Computed values

Q: What does HSE06 give for Mo substituting for Ta in Ta2AlC MAX phase in P63/mmc (1 in 16)?
A: The electronic DOS in a window of about ±0.4 eV centered on the Fermi energy is 0.268 states/eV per atom.

Q: What does r²SCAN give for neutral Mg$_{\mathrm{Ru}}$ in Ca$_2$MgRuO$_6$ in C2/m, no. 12 (cell size N$_{atoms}$ = 40)?
A: The net spin magnetisation per cell is 2 μB and the maximum spin magnetic moment on a single atom is 0.556 μB.

Task: estimate the r²SCAN result for Pt$_{\mathrm{Pd}}$ in PdAuAgIn in I$\bar{4}$m2, no. 119 (sublattice concentration 1/8).
Answer: electronic DOS in a window of about ±0.4 eV centered on the Fermi energy 0.340 states/eV per atom

Task: estimate the r²SCAN result for Ta$_8$NiPt$_3$ in P422, no. 89.
Answer: electronic DOS in a window of about ±0.4 eV centered on the Fermi energy 0.717 states/eV per atom, VRH shear modulus G 108.9 GPa, VRH Young's modulus 284.7 GPa, enthalpy of mixing ΔH$_{mix}$ from the I4/mcm end members Ta$_2$Ni and Ta$_2$Pt -1.612 meV atom⁻¹, Hill-averaged Poisson ratio 0.307 and aggregate compressional wave velocity V$_P$ 4.798 km/s

Q: What does rVV10 give for Nb$_{\mathrm{Sb}}$ (site 2 of 4) in Sb$_8$Te$_3$ in R$\bar{3}$m, no. 166 (doped with 4.17% niobium)?
A: The electronic DOS in a window of about ±0.4 eV centered on the Fermi energy is 0.368 states/eV per atom.

Task: estimate the r²SCAN result for Ba$_7$Sr$_4$Ca in P$\bar{3}$m1, no. 164.
Answer: E$_{form}$ 0.02 eV per atom

Task: estimate the r²SCAN result for Br$_{\mathrm{Se}}$ in Pd$_3$Se in Cmcm, no. 63 (sublattice concentration 1/8).
Answer: electronic DOS in a window of about ±0.4 eV centered on the Fermi energy 0.509 states/eV per atom

Q: What does PBEsol give for a (100)-oriented film of SrPtAuSn$_2$ (thickness: approx. 9 Å, indexing: ordered cell)?
A: The work function is 3.99 eV.

Q: What does r²SCAN+rVV10+SOC give for WReSSe$_3$ in Pmn2$_1$, no. 31?
A: The average volume per atom is 19.7 Å³/atom.

Task: estimate the HSE06 result for a (100)-oriented film of Ni$_2$AgSn (t$_{film}$ ≈ 9 Å, surface ∥ parent {0001}_hex).
Answer: electronic DOS in a window of about ±0.2 eV centered on the Fermi energy 0.441 states/eV per atom

Task: estimate the HSE06 result for Sb$_{\mathrm{Zr}}$ in ferroelectric orthorhombic zirconium dioxide (sublattice concentration 1/16).
Answer: lattice parameter a 5.288 Å, length of lattice vector b 5.064 Å, unit-cell edge length c 5.091 Å, average distance from the impurity site to the 7 nearest atoms 2.211 Å and atomic volume change ΔΩ/Ω$_0$ 0.659 %

Task: estimate the PBEsol result for neutral V$_{\mathrm{Sn}}$ (next to 6 Sn and 6 Ti) in TiNbCSn in P$\bar{6}$m2, no. 187 (cell size N$_{atoms}$ = 32).
Answer: electronic DOS in a window of about ±0.4 eV centered on the Fermi energy 0.591 states/eV per atom

Task: estimate the rVV10 result for Sb$_{\mathrm{Zr}}$ (next to 6 S) in Zr$_3$S$_3$Se$_2$Te in P3m1, no. 156 (sublattice concentration 1/12).
Answer: ΔE$_{sub}$ 4.19 eV

Task: estimate the r²SCAN result for Hg6SSe5 in P1.
Answer: calculated energy of the lowest unoccupied state relative to the highest occupied state 0.000 eV

Q: What does WC give for Ti$_3$Nb$_3$Si$_4$ in Amm2, no. 38?
A: The electronic DOS in a window of about ±0.4 eV centered on the Fermi energy is 0.434 states/eV per atom.

Task: estimate the PBEsol result for Pb$_{\mathrm{Ga}}$ (site 3 of 7) in Ga$_7$P$_2$As$_4$Sb in R3m, no. 160 (sublattice concentration 1/21) (remark: doubtful: it relaxed to a cell whose proportions differ from the given one's by over 8%).
Answer: calculated energy of the lowest unoccupied state relative to the highest occupied state 0.000 eV